First-principles data

With r2SCAN+rVV10//rev-vdW-DF2, we obtain for the reaction Ru(acac)3(g) + 9 O2(g) → Ru(s) + 9 CO2(g) + 6 CO(g) + 21/2 H2(g) (acac: acetylacetonate) (remark: this method missed its lab check, putting depositions too far uphill) a reaction energy (electronic) of -24.29 eV, a thermodynamic driving force as ΔG of reaction at 200 °C, each gas at 1 bar of -36.29 eV, a thermodynamic driving force as ΔG of reaction at 300 °C, each gas at 1 bar of -38.33 eV and a thermodynamic driving force as ΔG of reaction at 400 °C, each gas at 1 bar of -40.38 eV.